Computed values

| compound | symmetry | functional | result |
|---|---|---|---|
| orthorhombic AgSbS2 | Fdd2, No. 43 | r2SCAN | main component Vzz of the EFG tensor at Ag -4.68 ×10²¹ V/m²; quadrupole asymmetry parameter for silver 0.05; main component Vzz of the EFG tensor at Sb -17.4 ×10²¹ V/m²; quadrupole asymmetry parameter for antimony 0.69; Sb quadrupolar coupling constant CQ (absolute value) 229 MHz; highest Sb NQR frequency 63.6 MHz |
| tetragonal YPdAu | I4mm, No. 107 | r2SCAN | main component Vzz of the EFG tensor at Y -0.44 ×10²¹ V/m²; quadrupole asymmetry parameter for yttrium 0.00; main component Vzz of the EFG tensor at Pd -4.95 ×10²¹ V/m²; quadrupole asymmetry parameter for palladium 0.00; Pd quadrupolar coupling constant CQ (absolute value) 79.0 MHz; highest Pd NQR frequency 23.7 MHz |
| Cr4Rh2Ir3 | C2/m | r2SCAN | main component Vzz of the EFG tensor at Rh 3.08 ×10²¹ V/m²; quadrupole asymmetry parameter for rhodium 0.38 |
| tetragonal Rh5In4Sn | P4/mmm, No. 123 | r2SCAN | main component Vzz of the EFG tensor at Sn -6.31 ×10²¹ V/m²; quadrupole asymmetry parameter for tin 0.00 |
| orthorhombic CaNiPuS3 | Cmcm, No. 63 | r2SCAN | main component Vzz of the EFG tensor at Ca -1.63 ×10²¹ V/m²; quadrupole asymmetry parameter for calcium 0.97; Ca quadrupolar coupling constant CQ (absolute value) 1.61 MHz; highest Ca NQR frequency 0.310 MHz; main component Vzz of the EFG tensor at Ni -2.07 ×10²¹ V/m²; quadrupole asymmetry parameter for nickel 0.90 |
| CsSi | I41/acd | r2SCAN | main component Vzz of the EFG tensor at Si -1.15 ×10²¹ V/m²; quadrupole asymmetry parameter for silicon 0.72 |
| monoclinic SrAg2GeSe2S2 | C2, No. 5 | r2SCAN | main component Vzz of the EFG tensor at Sr -2.95 ×10²¹ V/m²; quadrupole asymmetry parameter for strontium 0.44; Sr quadrupolar coupling constant CQ (absolute value) 21.8 MHz; highest Sr NQR frequency 3.57 MHz; main component Vzz of the EFG tensor at Ge -1.94 ×10²¹ V/m²; quadrupole asymmetry parameter for germanium 0.21 |
| Pt2ZnAl | P4/mmm | r2SCAN | main component Vzz of the EFG tensor at Zn -2.14 ×10²¹ V/m²; quadrupole asymmetry parameter for zinc 0.00; Zn quadrupolar coupling constant CQ (absolute value) 6.32 MHz; highest Zn NQR frequency 1.90 MHz; main component Vzz of the EFG tensor at Al -0.80 ×10²¹ V/m²; quadrupole asymmetry parameter for aluminum 0.00 |
| cubic V4Ga2C | Fd-3m, No. 227 | r2SCAN | main component Vzz of the EFG tensor at Ga 5.34 ×10²¹ V/m²; quadrupole asymmetry parameter for gallium 0.05; Ga quadrupolar coupling constant CQ (absolute value) 22.1 MHz; highest Ga NQR frequency 11.0 MHz; main component Vzz of the EFG tensor at C -0.32 ×10²¹ V/m²; quadrupole asymmetry parameter for carbon 0.06 |
| tetragonal Hf6ZnGa | P4/mmm, No. 123 | r2SCAN | main component Vzz of the EFG tensor at Zn 0.09 ×10²¹ V/m²; quadrupole asymmetry parameter for zinc 0.00; Zn quadrupolar coupling constant CQ (absolute value) 0.252 MHz; highest Zn NQR frequency 0.075 MHz; main component Vzz of the EFG tensor at Ga 0.06 ×10²¹ V/m²; quadrupole asymmetry parameter for gallium 0.00 |
| cubic Fr2RbGdF6 | Fm-3m, No. 225 | r2SCAN | main component Vzz of the EFG tensor at Fr 0.00 ×10²¹ V/m²; main component Vzz of the EFG tensor at Rb 0.00 ×10²¹ V/m²; main component Vzz of the EFG tensor at Gd 0.00 ×10²¹ V/m²; main component Vzz of the EFG tensor at F -0.41 ×10²¹ V/m²; quadrupole asymmetry parameter for fluorine 0.00 |
| rhombohedral Li3Tl3CaI8 | R-3m, No. 166 | r2SCAN+rVV10 | main component Vzz of the EFG tensor at Ca 0.39 ×10²¹ V/m²; quadrupole asymmetry parameter for calcium 0.00; Ca quadrupolar coupling constant CQ (absolute value) 0.386 MHz; highest Ca NQR frequency 0.083 MHz |
| cubic Cs4Ca3InCl12 | Im-3m, No. 229 | r2SCAN+rVV10 | main component Vzz of the EFG tensor at Cs 0.076 ×10²¹ V/m²; quadrupole asymmetry parameter for cesium 0.02; Cs quadrupolar coupling constant CQ (absolute value) 0.0063 MHz; highest Cs NQR frequency 0.0014 MHz; main component Vzz of the EFG tensor at Ca 0.081 ×10²¹ V/m²; quadrupole asymmetry parameter for calcium 0.01 |
| triclinic Fe3V2P6O24Te | P1, No. 1 | r2SCAN+U | main component Vzz of the EFG tensor at Te -9.61 ×10²¹ V/m²; quadrupole asymmetry parameter for tellurium 0.11 |
| monoclinic CsMgInAs2 | C2/m, No. 12 | r2SCAN+rVV10 | main component Vzz of the EFG tensor at Cs 7.58 ×10²¹ V/m²; quadrupole asymmetry parameter for cesium 0.75; Cs quadrupolar coupling constant CQ (absolute value) 0.629 MHz; highest Cs NQR frequency 0.127 MHz; main component Vzz of the EFG tensor at Mg 0.93 ×10²¹ V/m²; quadrupole asymmetry parameter for magnesium 0.39 |
| monoclinic La2CoRu | P2_1/m, No. 11 | r2SCAN | main component Vzz of the EFG tensor at Co -5.70 ×10²¹ V/m²; quadrupole asymmetry parameter for cobalt 0.12; Co quadrupolar coupling constant CQ (absolute value) 57.9 MHz; highest Co NQR frequency 12.4 MHz; main component Vzz of the EFG tensor at Ru 7.12 ×10²¹ V/m²; quadrupole asymmetry parameter for ruthenium 0.91 |